First-principles data

| Compound | Case | Theory | Remark | Result |
|---|---|---|---|---|
| reaction Si2* → 2 Si* on Ni-terminated δ-Ni2Si(100) (axes b < a < c) | - | r²SCAN+rVV10//rev-vdW-DF2 | the same calculation in rev-vdW-DF2 missed its lab check; the saddle has no imaginary mode on a rigid slab | activation barrier from the adsorbed reactant 0.46 eV |
| SiHCl3 adsorption complex on OH-covered amorphous InGaZnO4, with 6.9 OH groups/nm² | molecular adsorption, coverage 0.86 nm⁻² | r²SCAN+rVV10 | one small patch, and a learned potential made the glass; the surface is metastable, as it has a lower form; at best metastable, as a reacted form is lower in r2SCAN+rVV10; a bond of the surface opens | shortest bond from adsorbate H to surface Zn 1.72 Å; shortest bond from adsorbate Si to surface O 1.61 Å; shortest hydrogen bond (O-H···Cl, from the surface's H to the acceptor) 2.37 Å; largest change in Si-H bond length on adsorption 0.167 Å; largest change in Si-Cl bond length on adsorption 0.118 Å |
| an O vacancy near the interface of amorphous SiO2 on amorphous InGaZnO4 (model 2) | 5.4 Å into the amorphous SiO2 from interface 1, total charge 0, reaction: Si-Si + NH3 → Si-NH2 + H-Si | HISS | one path at one site in one model; not checked against measurements | forward barrier 2.81 eV; reverse barrier 2.21 eV; reaction energy (final less initial state) 0.60 eV |
| B(OiPr)3 adsorbed on hydroxylated α-Al2O3(0001), with 15.3 bridging OH per nm² | coverage 0.73 per nm², intact | rev-vdW-DF2//r²SCAN+rVV10 | not checked against measurements | adsorption energy (negative if bound) -0.82 eV |
| monoclinic zirconium dioxide | point defect P_{O}, 4e lattice site, 3 Zr and 1 O in the nearest-neighbour shell, mean separation 2.21 Å, formation energies referenced to the elements in their standard phases | r²SCAN with HSE06 band edges | not checked against measurements | formation energy with Fermi level in mid gap 6.56 eV; most stable charge with Fermi level in mid gap 3 e |
| TiN(111), with a full layer of O in the places of the next N, and H on one O in three | bis(cyclopentadienyl)ruthenium adsorbed, 0.93 nm² cell, gas at 10 Pa | transition-state theory on optB88-vdW//r²SCAN+rVV10 | not checked against measurements | log10 of the equilibrium fractional coverage by the intact molecule, ignoring reactions (250 °C) -3.8 |
| the gas-phase dissociation Rh(PF3) → Rh + PF3 | - | ωB97M-V//ωB97X-D3(BJ) | not checked against measurements; a ground state's spin is unsure; an atom's spin-orbit lowering may be too small | bond dissociation energy at 0 K 2.27 eV |
| gas-phase silylation Ru(CH3)Cp(CO)2 + SiH4 → Ru(SiH3)(CH3)(CO)2 + CpH | - | r²SCAN-D4//ωB97X-D3(BJ) | not checked against measurements | reaction enthalpy at 298 K 170.2 kJ/mol |
| first transition state in the aqueous cleavage of the Si-O bond of Si(OH)3-OHf(OH)3 (a cluster model of a silicate of Hf) by HF | 3 further explicit waters, etchant at 1 mol/L, associative path; at this point: Si-F forms | B3LYP-D4/C-PCM | - | Si-O distance (bond to the leaving group) 1.623 Å; magnitude of the imaginary frequency 152 cm-1; Si-F distance (forming bond) 2.075 Å; angle between the forming bond and the bond to the leaving group 87 degrees |
| bare Mo(110) slab | methanethiol adsorbed, lateral cell area 1.12 nm², under 10 Pa of gas | transition-state theory on rev-vdW-DF2//r²SCAN+rVV10 | this method missed its lab check on desorption | log10 of the equilibrium fractional coverage by the intact molecule, ignoring reactions (250 °C) 0.0 |
| O2 adsorbed on Ru(0001) precovered with 1.3 dmpd per nm² | 1.59 nm² cell, dmpd: 2,4-dimethylpentadienyl | optB88-vdW//rev-vdW-DF2 | the same calculation in rev-vdW-DF2 missed its lab check on clean surfaces; an adsorbed state may be short-lived; only a state on top of the layer, and a chemisorbed one may have been missed | adsorption energy (negative if bound) -0.30 eV |
| fcc Ir(111)/F/fcc Ir(111) junction with 6.9 F atoms per nm² | sequence from the lowest layer up, close-packed rows parallel, top and bottom leads aligned | PBEsol+SOC + Landauer transport | the same calculation in r2SCAN missed its lab check on sharp joins of pure metals; an idealized interface; a lower structure may exist | specific resistance 0.856 fΩ m²; mean electron reflection probability 60.8 %; Landauer conductance per area 0.7103 ×10¹⁵ S/m² |
| chlorotrimethylsilane on the clean W(110) surface | molecular adsorption, coverage 0.88 nm⁻² | r²SCAN+rVV10 | at best metastable, as a reacted form is lower in r2SCAN+rVV10 | shortest bond from adsorbate Cl to surface W 2.64 Å; largest change in Si-Cl bond length on adsorption 0.068 Å; largest change in Si-C bond length on adsorption -0.010 Å |
| La on Al's site in a stack of amorphous Al2O3 between W(110) electrodes with 6.2 more O per nm² | 9.5 Å from the electrode's outer plane at interface 1, in the amorphous Al2O3, at a site bonded to 5 O, 8.8×10¹³ per cm² | r²SCAN | one site in one model; includes a wider rearrangement of the stack; not checked against measurements | formation energy at the electrode's Fermi level (against double hcp La and fcc Al) -0.98 eV |
| gaseous HOI | name: hypoiodous acid | ωB97M-V//ωB97X-D3(BJ) | - | O 2p share of the extra electron's orbital in the relaxed anion 70 %; I 5p share of the extra electron's orbital in the relaxed anion 26 %; root-mean-square radius of the extra electron's orbital in the relaxed anion 1.7 Å |
| native oxide of molybdenum, modeled as amorphous MoO3 with 4.1 OH per nm² | trimethoxy(propyl)silane adsorbed, lateral cell area 1.46 nm², under 10 Pa of gas | transition-state theory on ωB97M-V//r²SCAN+rVV10 | not checked against measurements; one patch of a glass that a learned potential made | log10 of the equilibrium fractional coverage by the intact molecule, ignoring reactions (250 °C) -6.3 |